First-principles data

compound  space group  system  theory  remark  result
CH3O* adlayer on hexagonal MoSi2(10-11) (Si termination)  -  in-plane cell area 1.07 nm²  rev-vdW-DF2  not checked against measurements; the surface itself rearranges  mean formation energy per adsorbate at 5.6 per nm², referenced to CH4(g), H2O(g) and H2(g) -0.03 eV; mean formation energy per adsorbate at 6.6 per nm², referenced to CH4(g), H2O(g) and H2(g) 0.04 eV; mean formation energy per adsorbate at 8.4 per nm², referenced to CH4(g), H2O(g) and H2(g) 0.13 eV
α-quartz SiO2  -  substitutional phosphorus on the silicon site adjacent to substitutional phosphorus on the silicon site, charge +1, spin 1/2, about C1 symmetry, nucleus: P with 4 O at 1.50 to 1.55 Å, part of the defect, 3.19 Å from the atom with the most spin  r2SCAN on HSE06 geometries  this charge is never the stable one  site spin magnetisation (Voronoi-cell integration) 0.013 electrons
SiMeCl3 adsorbed on bare Ge(100), with buckled dimers (p(2×2))  -  molecularly adsorbed at 0.78 per nm²  HSE06-D3//r2SCAN+rVV10  the same calculation in r2SCAN+rVV10 missed its lab check; at best metastable, as a reacted form is lower in r2SCAN+rVV10  adsorption energy E_ads (negative = exothermic) -0.67 eV
a shorted capacitor of tetragonal (P4mm) KNbO3 (001) between Ir(001) electrodes  -  17 cation planes thick, ending in NbO2, fcc Ir strained to fit the film, abrupt single-domain model  LDA on r2SCAN+rVV10 geometries  the same calculation in HSE06 missed its lab check; sensitive to the k-mesh; carriers spilled into the film in r2SCAN+rVV10, so barriers and fields reflect a pinned band edge, not the interface  electron Schottky barrier height with polarization pointing away from the interface 0.11 eV; electron SBH at the interface on the head side of the polarization vector -0.53 eV; depth of the valence-band maximum below the electrode Fermi level (P away from the interface) 1.40 eV; Schottky barrier for holes Φ_Bp (P toward the contact) 2.05 eV
amorphous In-Ga-Zn oxide (In:Ga:Zn = 2:1:1)  -  O atom (bonded to 1 In, 1 Ga and 1 Zn; to 1 In, 2 Ga and 1 Zn without the defect; 2.71 Å from the defect) at an O vacancy holding one H (charge +1; as H on metal; the missing O was bonded to 1 In, 1 Ga and 1 Zn; nearest metals Zn at 1.7 Å, In at 2.1 Å, Ga at 2.5 Å, Ga at 3.0 Å and Zn at 3.6 Å)  r2SCAN meta-GGA  such values missed their lab check; a learned potential made the glass; includes a lasting rearrangement of the glass  ¹⁷O NMR quadrupolar coupling parameter C_Q 5.84 MHz; EFG asymmetry parameter η 0.53
gas-phase dissociative electron attachment e⁻ + AlH(NEtMe) → AlH + NEtMe⁻  -  -  ωB97M-V//ωB97X-D3(BJ)  not checked against measurements  thermochemical threshold E_th(0 K) 1.69 eV
bcc Ta/fcc Cu heterointerface with Ta(110) ∥ Cu(111) as the contact planes  -  most stable of 3 small trial structures, stack order bottom-up, domain matching of 10:14 surface cells, strains within 1.6%, 9° in-plane rotation between close-packed directions, random site exchange of ~25% of atoms between the two interfacial planes  LAK + Landauer transport  the same calculation in r2SCAN missed its lab check on sharp joins of pure metals; the mixing is imposed, and needn't be stable  area-normalized resistance 1.16 fΩ m²; electron reflection coefficient R (mean), bottom Ta side incidence 68.0 %; mean electron reflection probability for incidence from the upper Cu 53.2 %; ballistic Landauer conductance per unit area 0.5232 ×10¹⁵ S/m²
initially unmodified, bare monoclinic ZrO2(-111) in which 3.0 O per square nanometre have each given way to 2 F  -  reaction O(surface) + F2(g) → 2 F(surface) + 1/2 O2(g), surface area of 1.33 nm² per cell  HSE06//r2SCAN+rVV10  not checked against measurements  mean energy change of the reaction on going from zero to this coverage -5.25 eV
InGaZnO4  P2/m  F on O's site next to N on O's site, Ga and Zn ordered in rows, charge 0, C1 symmetry  PBEsol at r2SCAN's lattice  -  mean separation of the defect's nitrogen atom from 2 neighbouring gallium atoms 1.886 angstrom; d(F–Ga) at the defect 1.928 angstrom
isolated neutral Ge–Re diatomic system  -  CM-frame energies, classical scattering off the repulsive wall of the lowest electronic state found  scalar-relativistic LDA  not checked against measurements  momentum-transport cross section for collisions at 100 eV 4.54 Å²; momentum-transport cross section for collisions at 300 eV 2.93 Å²; momentum-transport cross section for collisions at 1000 eV 1.67 Å²; momentum-transport cross section for collisions at 3000 eV 0.943 Å²
the aqueous reaction Si(OH)(NH2)2(OSiH3) + H3PO4 → Si(OH)(NH2)2(OP(O)(OH)2) + SiH3(OH)  -  undissociated molecules at 1 mol/L in pure water, no explicit solvent  DLPNO-CCSD(T)/CBS//B3LYP-D4 plus ωB97M-V/SMD solvation  checked against only a few measurements  ΔG of reaction (25 °C) -15.9 kJ mol⁻¹
polar o-HfO2 with 18.8% of the cations replaced by Al and 4.69% of the O sites left vacant as compensation  -  zero external stress, random alloy modelled by one Hf26Al6O61 SQS  r2SCAN+rVV10  the polar phase is strongly distorted  effective coordination number around Al 4.7; average bond length of Al 1.876 angstrom; effective coordination number around Hf 6.3; average bond length of Hf 2.107 angstrom; effective coordination number around O 3.0; average bond length of O 2.054 angstrom
ScAl3  Pm-3m, no. 221  substitutional ruthenium on the aluminum site  PBEsol on r2SCAN geometries  not checked against measurements  Ru impurity formation energy, referenced to bulk Ru and bulk Al -0.36 eV
AlN  P6_3mc, no. 186  hexagonal wurtzite, (0001)[1-100] shear superimposed on a constant hydrostatic tensile preload of 2 GPa, other stresses relaxed, stress and strain zeroed after preloading  r2SCAN meta-GGA  -  Al-N bond length (most elongated bond of this type) under a shear strain of 35% 1.959 angstrom
the gas-phase dissociative electron attachment e⁻ + TaMe4 → TaMe3⁻ + CH3  -  -  B2GP-PLYP-D3(BJ)//ωB97X-D3(BJ)  not checked against measurements; a structure keeps a stray imaginary mode; a ground state's spin is unsure; spin-contaminated  thermochemical threshold E_th(0 K) 2.84 eV
GaPt3  I4/mcm, no. 140  geometry optimized at the r²SCAN level  PBEsol + Boltzmann transport with a constant mean free path  not checked against measurements; the lattice has imaginary phonons at 295 K in one or more functionals  transverse Lorentz-force magnetoresistance Δρ/ρ (mean over three axes, B × MFP = 100 T nm) 1.3 %; transverse Lorentz-force magnetoresistance Δρ/ρ (mean over three axes, B × MFP = 1000 T nm) 31 %; longitudinal orbital MR (three-axis average, field × mean free path = 100 T nm) 0.76 %; longitudinal orbital MR (three-axis average, field × mean free path = 1000 T nm) 18 %
initially bare GaAs(110), after adsorbing 17.7 Cl per nm²  -  1.35 nm² cell  r2SCAN+rVV10  a rebuilt layer, which a real surface needn't reach  mean atoms-in-molecules (AIM) charge by Bader partitioning for added Cl with Ga coordination number 1 -0.58 e; d_Cl-Ga (avg.), added Cl bound to 1 Ga 2.159 angstrom
M-phase (P21/c) HfO2 (010) film with 6 layers of metal ions and vacuum on both sides  -  substitutional NH on O sites, 1 per side per 26 Å² cell  one-shot HSE06 on r2SCAN+rVV10 orbitals and geometries  not checked against measurements  surface energy σ (mean of both faces, relative to the crystal and free NH3 and H2O at 0 K) 2.07 J/m²; relative energy ΔE with the bulk m-phase (P21/c) and isolated NH3 and H2O at 0 K as reference states 566.8 meV per cation; energy per O-to-NH exchange on the clean film by reaction with NH3 and loss of H2O (products minus reactants) 1.045 eV
Au  Fm-3m, no. 225  Cd solute atom at an Au lattice site, coherent TB on (111),  r2SCAN (VASP)  this method missed its lab check  change in fault energy per 1% of sites, estimated for a dilute random solid solution -0.8 mJ/m²
3-hexyne adsorbed on bare W(110)  -  coverage 0.88 per nm², intact  vdW-DF2  -  shortest bond length between an C atom of the adsorbate and an W atom of the surface 2.23 angstrom
wurtzite GaN  P6_3mc, no. 186  molybdenum in an interstitial position, total magnetization (μB): 2 for q = +2, 1 for q = +1  HSE06 hybrid DFT  -  mass-weighted lattice relaxation ΔQ between the +2 and +1 charge states 5.25 amu^½ Å; largest atomic displacement between the +2 and +1 charge states 0.48 angstrom
Mg-Ti co-doped wurtzite AlN with 16.7% Mg and 16.7% Ti on the cation sites  -  (0001)-oriented film at +2% biaxial strain, single Al32Mg8Ti8N48 special quasirandom structure  r2SCAN meta-GGA  the same calculation in r2SCAN+rVV10 missed its lab check  thickness-mode electromechanical coupling coefficient kt² 22.0 %
gaseous AsOBr⁺  -  doublet, cation of: bromooxoarsenic  ωB97X-D3(BJ)  -  harmonic normal-mode frequency no. 1 of 3 counted from the lowest 125 cm^-1; harmonic normal-mode frequency no. 2 of 3 counted from the lowest 333 cm^-1; harmonic normal-mode frequency no. 3 of 3 counted from the lowest 766 cm^-1
a shorted capacitor of wurtzite Al0.67Sc0.33N (0001) between Pt(111) electrodes  -  8 cation planes thick, ordered alloy with zigzag chains of the rarer cation, fcc Pt strained to fit the film, abrupt single-domain model, with 2/3 N added for each outermost cation at its top interface, polarized toward the top interface, planes counted from the interface that the polarization points away from  r2SCAN+rVV10  not checked against measurements  LDOS at E_F (cation plane 1) 0.022 per eV per cation; LDOS at E_F (cation plane 2) 0.0030 per eV per cation; LDOS at E_F (cation plane 3) 0.00035 per eV per cation; LDOS at E_F (cation plane 4) 7e-05 per eV per cation; LDOS at E_F (cation plane 5) 4.3e-05 per eV per cation; LDOS at E_F (cation plane 6) 0.00025 per eV per cation